Simulation summary

[DFT-PBEsol] rhombohedral aluminium carbide, +3% biaxial strain in the (0001) plane: strain perpendicular to the (0001) plane = -0.852 %
[DFT-PBE] Sr2Hf7O16 (R-3, #148), -2.25% biaxial strain in the (0001) plane: strain perpendicular to the (0001) plane = 1.756 %
[PBE+D3(BJ)] MoSTe (R3m, #160), +1.5% biaxial strain in the (0001) plane: strain perpendicular to the (0001) plane = -0.872 %
[DFT-PBE] wurtzite ZnO (P63mc), -0.75% biaxial strain in the (0001) plane: strain perpendicular to the (0001) plane = 0.721 %
[DFT (r2SCAN)] InGa3AlP5 (R3m, #160), +1.5% biaxial strain in the (0001) plane: strain perpendicular to the (0001) plane = -0.681 %
[DFT-PBE] ordered Mg0.5Zn0.5O (P3m1, #156), +0.5% biaxial strain in the (0001) plane: strain perpendicular to the (0001) plane = -0.523 %
[DFT-PBEsol] Ga3P2As (P3m1), -1.6% biaxial strain in the (0001) plane: strain perpendicular to the (0001) plane = 0.739 %
[DFT-PBE] SnC (R3m), -0.75% biaxial strain in the (0001) plane: strain perpendicular to the (0001) plane = 0.260 %
[DFT-PBEsol] α-tantalum hemicarbide, +2.4% biaxial strain in the (0001) plane: strain perpendicular to the (0001) plane = -1.336 %
[DFT-PBE] Ga6P5As (P3m1), -1% biaxial strain in the (0001) plane: strain perpendicular to the (0001) plane = 0.361 %
[DFT-PBE] Ti2HfCN2 (P3m1, #156), +2% biaxial strain in the (0001) plane: strain perpendicular to the (0001) plane = -1.272 %
[DFT-PBE] rhombohedral BaTiO3 (R3m), -1% biaxial strain in the (0001) plane: strain perpendicular to the (0001) plane = 0.274 %